First-principles data

| Formula | Space group | System | Theory | Result |
|---|---|---|---|---|
| Ag$_{2}$As$_{2}$S$_{7}$ | C2/m | lattice parameters set to Ag$_{2}$P$_{2}$S$_{7}$ values | DFT (r2SCAN) | DOS within ~0.4 eV of E$_{F}$ 0.511 states/eV per atom |
| UPt2In | I4/mmm | +1% biaxial strain in the (001) plane | PBEsol+SOC | DOS within ~0.4 eV of E$_{F}$ 1.502 states/eV per atom; maximum atom-resolved spin moment 0.640 μB; maximum absolute m$_{orb}$ over all atomic sites 0.730 μB |
| Nb$_{3}$Hf$_{4}$C$_{6}$ | R$\bar{3}$m | - | DFT (PBEsol) | DOS within ~0.4 eV of E$_{F}$ 0.389 states/eV per atom |
| HfMo2SnS8 | P2/m | at 4 GPa | hybrid DFT (HSE06) | DOS within ~0.4 eV of E$_{F}$ 0.170 states/eV per atom |
| Mg4BC | P-3m1 | P-3m1 order with 0% unlike pairs | PBEsol+D3 | DOS within ~0.4 eV of E$_{F}$ 0.255 states/eV per atom |
| In$_{4}$Co$_{3}$FeTi$_{8}$ | P1 | - | r²SCAN+rVV10 | DOS within ~0.4 eV of E$_{F}$ 0.809 states/eV per atom |
| Ba3PtPd8 | R-3m | - | DFT (PBEsol) | DOS within ~0.4 eV of E$_{F}$ 0.635 states/eV per atom; arithmetic mean of the Voigt and Reuss shear moduli 35.76 GPa; isotropic Young's modulus in the Voigt–Reuss–Hill (VRH) scheme 96.62 GPa; elastic stiffness c11 150.8 GPa; elastic stiffness c12 88.54 GPa; elastic stiffness c13 80.33 GPa |
| Co$_{2}$USi$_{2}$ | Fmmm | (001) in-plane biaxial strain of +3% | optB86b-vdW+SOC | DOS within ~0.4 eV of E$_{F}$ 1.619 states/eV per atom; maximum atom-resolved spin moment 1.205 μB; maximum absolute m$_{orb}$ over all atomic sites 1.637 μB |
| Fe$_{5}$PdB$_{2}$ | Immm | without spin polarization | DFT (r2SCAN) | DOS within ~0.4 eV of E$_{F}$ 1.374 states/eV per atom; total energy with respect to the ferromagnetically initialised solution 692.4 meV per Fe atom |
| Cu$_{6}$Ba$_{3}$SiGe$_{2}$ | C2/m | (001) in-plane biaxial strain of +0.75% | DFT (r2SCAN) | DOS within ~0.4 eV of E$_{F}$ 0.382 states/eV per atom; mean biaxial stress (tension positive) 1.386 GPa |
| AgNi2Pb | #225 | - | DFT (LDA) | DOS within ~0.4 eV of E$_{F}$ 0.632 states/eV per atom |
| InCuSe$_{2}$ | C2/m | P2/m site ordering, fraction of unlike pairs = 50% | DFT (r2SCAN) | DOS within ~0.4 eV of E$_{F}$ 0.407 states/eV per atom |
| ZrCr$_{2}$S$_{4}$ | C2/m | ferromagnetic | vdW-DF2 | DOS within ~0.4 eV of E$_{F}$ 0.590 states/eV per atom; spin polarization ratio near the Fermi energy 11.19 %; maximum atom-resolved spin moment 2.881 μB |
| NiPdRu$_{2}$SiGe$_{3}$ | Cm | - | hybrid DFT (HSE06) | DOS within ~0.4 eV of E$_{F}$ 0.211 states/eV per atom |
| La2Ir4Si4ON | P4/mmm | - | MS1 | DOS within ~0.4 eV of E$_{F}$ 0.324 states/eV per atom |
| AuAgCo$_{4}$Zr$_{6}$ | I4/mmm | uniaxial [001] strain of -0.5% | DFT (r2SCAN) | DOS within ~0.4 eV of E$_{F}$ 1.083 states/eV per atom; energy difference ΔE with respect to the unstrained lattice -0.009 meV/atom; σ (uniaxial, tension positive) -0.231 GPa |